Computed values

crystal  symmetry  method  result
TiWO5  P21/c  r2SCAN+U  density 6.58 g/cc; decomposition energy (negative if stable) 29 meV atom⁻¹
LaAu$_2$Hg$_3$  P6/mmm, no. 191  r²SCAN  density 13.42 g/cc; decomposition energy (negative if stable) 136 meV atom⁻¹; E$_{coh}$ 2.35 eV/atom; density of states at the Fermi level 0.52 per eV per atom
Cu$_8$ZnCoTa$_6$O$_{24}$  R-3, no. 148  r2SCAN+U  density 8.07 g/cc; decomposition energy (negative if stable) 76 meV atom⁻¹
B2 HfCo  -  GGA-PBEsol  density 13.05 g/cc; decomposition energy (negative if stable) 39 meV atom⁻¹; density of states at the Fermi level 1.18 per eV per atom
GaAl$_3$As$_4$  P-4m2, no. 115  r²SCAN  density 4.09 g/cc; decomposition energy (negative if stable) 2 meV atom⁻¹; E$_{coh}$ 3.72 eV/atom
TiTaB2  Pmc21  GGA-PBEsol  density 9.69 g/cc; decomposition energy (negative if stable) -14 meV atom⁻¹; density of states at the Fermi level 0.33 per eV per atom
Cu8GeTeS5  Pmn21  r²SCAN  density 5.76 g/cc; E$_{coh}$ 3.67 eV/atom
Cu$_3$ZrO$_4$  C2/m, no. 12  r2SCAN+U  density 5.47 g/cc; decomposition energy (negative if stable) 95 meV atom⁻¹
YTaNb2O6  Cmcm  r²SCAN  density 7.19 g/cc; decomposition energy (negative if stable) 36 meV atom⁻¹; E$_{coh}$ 7.19 eV/atom
Sr$_2$Hf$_3$O$_8$  C2/m, no. 12  r²SCAN  density 7.07 g/cc; decomposition energy (negative if stable) 69 meV atom⁻¹; E$_{coh}$ 7.11 eV/atom
Cs$_2$SiO$_2$F$_2$  Pnma, no. 62  r²SCAN  density 4.05 g/cc; decomposition energy (negative if stable) 94 meV atom⁻¹; E$_{coh}$ 4.78 eV/atom
Ba$_7$HfZr$_6$O$_{21}$  R-3, no. 148  r²SCAN  density 6.47 g/cc; decomposition energy (negative if stable) 0 meV atom⁻¹; E$_{coh}$ 6.87 eV/atom
CaNiN  P4$_2$/mmc, no. 131  r²SCAN  density 4.28 g/cc; E$_{coh}$ 4.60 eV/atom
NiAs-type PtBi  -  r2SCAN+rVV10  density 14.79 g/cc; decomposition energy (negative if stable) -55 meV atom⁻¹; E$_{coh}$ 4.60 eV/atom; density of states at the Fermi level 0.44 per eV per atom
Cu$_5$Ga$_3$Al$_2$Se$_9$S  C2, no. 5  r²SCAN  density 5.14 g/cc; decomposition energy (negative if stable) 8 meV atom⁻¹; E$_{coh}$ 3.71 eV/atom
K$_3$LiSi$_4$  Pnma, no. 62  r²SCAN  density 1.72 g/cc; decomposition energy (negative if stable) 4 meV atom⁻¹; E$_{coh}$ 3.02 eV/atom
NdRhSn  P-62m, no. 189  r²SCAN  density 9.11 g/cc; decomposition energy (negative if stable) -59 meV atom⁻¹; density of states at the Fermi level 0.79 per eV per atom
Be$_3$InPS$_3$  R3m, no. 160  r2SCAN+rVV10  density 3.26 g/cc; decomposition energy (negative if stable) 173 meV atom⁻¹; E$_{coh}$ 4.23 eV/atom
CuAlSi  P63/mmc  r²SCAN  density 4.73 g/cc; decomposition energy (negative if stable) 381 meV atom⁻¹; E$_{coh}$ 3.83 eV/atom; density of states at the Fermi level 0.41 per eV per atom
ZrMnCo4Ga2  R-3m  r²SCAN  density 8.60 g/cc; decomposition energy (negative if stable) 40 meV atom⁻¹; E$_{coh}$ 4.48 eV/atom; density of states at the Fermi level 0.42 per eV per atom
Y$_2$NiIr  Fm-3m, no. 225  r²SCAN  density 9.08 g/cc; decomposition energy (negative if stable) 39 meV atom⁻¹; E$_{coh}$ 5.63 eV/atom; density of states at the Fermi level 0.53 per eV per atom
Sn$_3$Te$_2$Se  Pnma, no. 62  r2SCAN+rVV10  density 6.24 g/cc; E$_{coh}$ 3.35 eV/atom
TiMn$_2$Co$_6$Si$_3$  Immm, no. 71  r²SCAN  density 7.38 g/cc; decomposition energy (negative if stable) -1 meV atom⁻¹; E$_{coh}$ 5.02 eV/atom; density of states at the Fermi level 0.22 per eV per atom
half-Heusler MnNiAs  -  r²SCAN  density 7.10 g/cc; decomposition energy (negative if stable) -11 meV atom⁻¹; E$_{coh}$ 4.00 eV/atom; density of states at the Fermi level 0.29 per eV per atom